Computed values

Within DFT (PBEsol), the point defect Mo_Pt in PtS (space group P42/mmc, tetragonal) (1 of 16 replaced) (remark: doubtful) is found to have a net spin moment of the cell of 0.328 μB and a largest spin moment on one atom of 0.170 μB.